Computed values

bulk ZnO (P63mc) in which scandium occupies 2.78% of the zinc positions (impurity density 1.2×10²¹ cm⁻³), periodically repeated neutral dopants, lattice constants fixed at the undoped r2SCAN values, no SOC / DFT (r2SCAN) (remark: the same calculation in HSE06 missed its lab check) / Fermi level above the valence band edge: 2.462 eV / rise of the absorption edge: 1.367 eV / optical effective mass of the electrons: 0.473 m_e / unscreened plasma energy: 1.85 eV
monoclinic β-Ga<sub>2</sub>O<sub>3</sub> (C2/m) with 2.5% of the Ga atoms replaced by Si (9.5×10²⁰ cm⁻³), neutral dopant in a periodic supercell, site coordinated by 4 O, undoped r2SCAN lattice parameters, without SOC / LAK on r2SCAN geometries (remark: the same calculation in HSE06 missed its lab check) / Fermi level above the valence band edge: 4.251 eV / rise of the absorption edge: 1.009 eV / optical effective mass of the electrons: 0.430 m_e / unscreened plasma energy: 1.75 eV
3C-SiC (F-43m) containing 1.5×10²¹ cm⁻³ of substitutional Sb_Si (3.12% of the Si sublattice), periodically repeated neutral dopants, lattice constants fixed at the undoped r2SCAN values, no SOC / DFT (r2SCAN) (remark: the same calculation in HSE06 missed its lab check) / Fermi level above the valence band edge: 2.335 eV / optical effective mass of the electrons: 0.374 m_e / unscreened plasma energy: 2.36 eV
InGaZnO4 (R3m) with Hf on 25% of the In sites (3.1×10²¹ cm⁻³), crystal with Ga and Zn in separate layers, periodic array of neutral dopants, at the undoped r2SCAN lattice, no spin-orbit coupling / HSE06 on r2SCAN geometries (remark: this method missed its lab check) / Fermi level above the valence band edge: 4.791 eV / rise of the absorption edge: 1.802 eV / optical effective mass of the electrons: 0.651 m_e / unscreened plasma energy: 2.55 eV